Calculated properties

At the rev-vdW-DF2//r2SCAN+rVV10 level, the reaction Hf(NMe2)4 → HfC8H24N4(H)* (in which the surface's O-H bond parts, with what it took from the surface in brackets; Hf(NMe2)4 = tetrakis(dimethylamido)hafnium) at a full inhibitor layer of (dimethylamino)dimethyl(3,3,3-trifluoropropyl)silane (bound by SiMe2(C2H4CF3)(NMe2) + H* → SiC5H10F3* + C2H7N; 1.7 per nm²), less one molecule per cell, on a-HfO<sub>2</sub> (6.7 OH/nm²) (cell footprint 1.19 nm²) (remark: not checked against measurements; a product has no bond to the surface, and might desorb; one patch of a glass that a learned potential made) shows a reaction energy (from the separated reactants to the adsorbed products) of -1.07 eV.

According to ωB97M-V//r2SCAN+rVV10, the reaction O-H* + Cu(dmap)2 → O-Cu(dmap)* + Hdmap (Cu(dmap)2 = bis(1-dimethylamino-2-propoxo)copper) on methylated amorphous SiO<sub>2</sub> with 2.8 × 10¹⁴ Si-CH<sub>3</sub>/cm² and 1.4 × 10¹⁴ OH/cm² (SiOCH model) (cell footprint 1.45 nm²) (remark: r2SCAN+rVV10 missed its lab check on barriers; one patch of a glass that a learned potential made; the slab may have a lower form) has an activation barrier (from the adsorbed state) of 0.29 eV and a transition-state energy (relative to the separated reactants) of -1.14 eV.

According to transition-state theory on rev-vdW-DF2//r2SCAN+rVV10, the reaction Hf(NMe2)4 → Hf(NMe2)3* + NMe2* (Hf(NMe2)4 = tetrakis(dimethylamido)hafnium) at a full inhibitor layer of dichlorodimethylsilane (bound by SiMe2Cl2 → SiC2H6* + 2 Cl*; 2.0 per nm²) on bare tungsten(110) (1.48 nm² supercell, gas pressure 10 Pa) (remark: not checked against measurements; the inhibitors move aside, over an unknown barrier; with estimated vibrations) has a log10 of the rate constant of the reaction from the adsorbed state in s⁻¹ (250 °C) of 0.6.

At the rev-vdW-DF2//r2SCAN+rVV10 level, the reaction HfCl4 → HfCl3* + Cl* at a full inhibitor layer of butanethiol (bound by BuSH → C4H9S* + ½ H2; 5.6 per nm²), less one molecule per cell, on bare copper(110) (cell footprint 1.08 nm²) (remark: not checked against measurements; the inhibitors move aside, over an unknown barrier) shows a reaction energy (from the separated reactants to the adsorbed products) of -1.03 eV.

According to RPBE//r2SCAN+rVV10, the reaction Ru(EtCp)(NC4H4) → C11H12NRu* + H* (by C-H scission, with the H going to the surface's N; Ru(EtCp)(NC4H4) = (ethylcyclopentadienyl)(pyrrolyl)ruthenium) on clean TiN(100) (cell footprint 1.16 nm²) (remark: not checked against measurements) has a reaction energy (from the separated reactants to the adsorbed products) of 1.31 eV.

According to transition-state theory on rev-vdW-DF2//r2SCAN+rVV10, the reaction Hf(NMe2)4 → C8H23HfN4* + H* (by C-H scission; Hf(NMe2)4 = tetrakis(dimethylamido)hafnium) at a full inhibitor layer of (dimethylamino)dimethyl(octyl)silane (bound by SiMe2(nOct)(NMe2) → SiC12H28N* + ½ H2; 1.9 per nm²), less one molecule per cell, on bare Ru(0001) (1.57 nm² cell, gas at 10 Pa) (remark: not checked against measurements; an unconfirmed saddle; assumes that the H is carried off; the inhibitors move aside, over an unknown barrier; the reference layer relaxed to a lower form; with estimated vibrations) has a log10 of the net rate per site in s⁻¹, ignoring competing reactions (150 °C) of -1.5, a log10 of the net rate per site in s⁻¹, ignoring competing reactions (250 °C) of -2.5 and a log10 of the net rate per site in s⁻¹, ignoring competing reactions (350 °C) of -3.2.

At the transition-state theory on ωB97M-V//r2SCAN+rVV10 level, H2 adsorbed on a full inhibitor layer of trimethoxy(phenyl)silane (bound by SiPh(OMe)3 + H* → SiC8H11O2* + CH4O; 1.8 per nm²) on a-Al<sub>2</sub>O<sub>3</sub> (7.2 OH/nm²) (1.11 nm² supercell, gas pressure 10 Pa) (remark: r2SCAN+rVV10 missed its lab check on layers' densities and losses; one patch of a glass that a learned potential made; the slab has a lower form) shows a log10 of the equilibrium fractional coverage by the intact molecule, ignoring reactions (250 °C) of -8.2.